Computed values

| Formula | Symmetry | System | Functional | Remark | Result |
|---|---|---|---|---|---|
| FeMoPBi | P3m1 | +2.25% shear strain between [0001] and [1-100] | PBE | doubtful: it includes the strain energy of another functional's geometry | strain energy 2.325 meV/atom |
| FeB-type YNi | - | -0.8% biaxial strain in the (001) plane | MACE-MPA-0 (machine-learned potential) | - | strain energy 0.820 meV/atom; mean in-plane stress (negative in compression) -0.821 GPa |
| Li2 Pb1 Sn1 | P4/mmm | +3% uniaxial strain along [110], other dimensions held | vdW-DF-cx | doubtful | strain energy 3.795 meV/atom |
| α-titanium aluminum carbide 312 | - | +3% uniaxial strain along [0001] | PET-MAD-S 1.6 (machine-learned potential) | - | strain energy 9.487 meV/atom; uniaxial tensile stress (negative in compression) 7.838 GPa |
| Al1 Ga3 Sb4 | R3m | +3.38% shear strain between [0001] and [1-100] | PBE | - | strain energy 2.774 meV/atom; shear stress σ_s 0.878 GPa |
| Fe5Co2PdNi2 | P4/mmm | -1.5% uniaxial strain along [001] | EAM (force field) | doubtful: it relaxed to a cell whose proportions differ from the given one's by over 8% | strain energy 0.341 meV/atom; uniaxial tensile stress (negative in compression) -0.650 GPa |
| alumina | R-3 | -1% uniaxial strain along [0001] | PBEsol | - | strain energy 1.011 meV/atom; uniaxial tensile stress (negative in compression) -3.236 GPa |
| Mo1 S4 W1 | - | isolated sheet, +1% uniaxial strain in its plane, at right angles to a shortest lattice vector | GFN1-xTB (tight binding) | - | strain energy 0.871 meV/atom; 2D uniaxial stress σ (positive in tension) 0.906 N/m |
| N2 O3 Ti3 | Cm | -0.5% biaxial strain in the (010) plane | r²SCAN | - | strain energy 0.667 meV/atom; mean in-plane stress (negative in compression) -1.588 GPa |
| MgZnO2 | Pmmn | +3.6% uniaxial strain along [001], other dimensions held | PET-OMAD-S (machine-learned potential) | - | strain energy 10.83 meV/atom; uniaxial tensile stress (negative in compression) 9.640 GPa |
| Nb1 Ru3 Ta1 Ti1 | Pmm2 | -2.25% biaxial strain in the (001) plane | r²SCAN | doubtful | strain energy 16.58 meV/atom |
| Ruddlesden-Popper Sr3Fe2O6 | - | +2.4% biaxial strain in the (110) plane, other dimensions held | PET-OMat-S (machine-learned potential) | - | strain energy 12.71 meV/atom; mean in-plane stress (negative in compression) 5.546 GPa |
| In1 N2 Sc1 | R-3m | -1% biaxial strain in the (10-10) plane | PBEsol | - | strain energy 3.018 meV/atom; mean in-plane stress (negative in compression) -4.145 GPa |
| carbon | - | isolated sheet, +0.75% uniaxial strain in its plane, at right angles to a shortest lattice vector | PBEsol | - | strain energy 1.423 meV/atom; 2D uniaxial stress σ (positive in tension) 2.557 N/m |
| Ir1 Mn6 Pt1 | P-6m2 | +1.5% biaxial strain in the (0001) plane | PBEsol | doubtful: it includes the strain energy of another functional's geometry | strain energy 24.19 meV/atom |
| WMoRu6 | P-6m2 | +1% uniaxial strain along [0001] | PET-OMAD-S (machine-learned potential) | - | strain energy 2.049 meV/atom; uniaxial tensile stress (negative in compression) 4.721 GPa |